Computed values

formula  space group  case  theory  result  observed
Nb$_3$O$_6$Sc  P6$_3$/mcm  -  PBEsol  calculated minimum direct band gap 0.91 eV  -
BeNTi$_2$(150) surface  Cmcm  -  PBEsol  surface energy γ 2.00 J m⁻²  -
GdPd$_{15}$SbSe$_{31}$  P1  -  r²SCAN+rVV10  modulus of rigidity 21 GPa; Young's modulus 54 GPa  -
In$_6$IrO$_{12}$  R$\bar{3}$  -  HSE06  calculated minimum direct band gap 1.91 eV; calculated energy gap including spin-orbit interaction 1.70 eV  -
Ni2PtGa3  Cmmm  (041) surface, no spin  PBEsol  surface energy γ 1.60 J m⁻²  -
TiZnGa14As16  R3m  -  r2SCAN  B$_0$ 71 GPa  -
Al$_2$CaO$_{12}$Ta$_2$Zn$_3$  Pn$\bar{3}$  -  HSE06  calculated energy gap 5.64 eV  -
Cd$_2$Cs$_2$O$_3$  P2$_1$/c  O interstitial ($\mathrm{O_{i}}$)  r2SCAN  interstitial oxygen binding energy -0.25 eV; relaxation volume of one O interstitial 19.1 Å³; M$_{tot}$(host cell + one O atom) − M$_{tot}$(host cell) 0.00 Bohr magnetons  -
Se$_5$SrZn$_4$  P2$_1$3  -  r²SCAN+rVV10  modulus of rigidity 25 GPa; Young's modulus 65 GPa  -
Sr3SnO  P63/mmc  -  HSE06  calculated minimum direct band gap 0.66 eV; calculated energy gap including spin-orbit interaction 0.54 eV  -
Ru2NbO6  P-421m  -  r2SCAN  magnetic moment 0.00 μ_B/atom  -
Cs2Ga2O(BO3)2  P321  -  r2SCAN  magnetic moment 0.00 μ_B/atom  -
dysprosium borate  R$\bar{3}$c  -  r2SCAN  formation energy per atom -3.36 eV atom⁻¹  -
thallium tungstate  Fddd  -  r²SCAN+rVV10  atomic volume 20.1 A^3/atom  -
As$_{22}$MoSbSe$_{24}$Te$_{12}$  Pm  -  r²SCAN+rVV10  B$_0$ 27 GPa  -
Ge$_7$Nb$_{10}$  P$\bar{3}$1m  -  r2SCAN  density 8.39 g cm⁻³; decomposition energy (negative if stable) 8 meV per atom; crystal binding energy relative to isolated atoms 5.90 eV atom⁻¹; density of states at the Fermi energy 0.57 per eV per atom  -
Al$_2$GeMgSb$_4$(102) surface  I$\bar{4}$2m  -  r²SCAN+rVV10  surface energy γ 0.70 J m⁻²  -
Nb$_3$Sb$_2$Te$_5$  I$\bar{4}$3m  -  r²SCAN+rVV10  magnetic moment 0.00 μ_B/atom  -
Cu$_2$Ge$_2$N$_2$SrTh  P4mm  -  PBEsol  magnetic moment 0.00 μ_B/atom  -
Mg$_8$NNb$_7$O$_{27}$S  Pm  -  r²SCANh  calculated energy gap 3.98 eV  -
Al$_2$C$_3$N$_6$(22$\bar{1}$) surface  C2/m  -  r2SCAN  surface energy γ 0.57 J m⁻²  -
barite-type lead sulfate  -  -  DD-r²SCANH with spin-orbit coupling  calculated energy gap 6.40 eV  -
ordered chalcopyrite zinc tin phosphide  -  -  HSEsol  calculated energy gap 1.74 eV  band gap 1.66 eV (298 K, direct)
MgNiO$_4$Si  P4$_1$22  -  r²SCAN+U  magnetic moment 0.00 μ_B/atom  -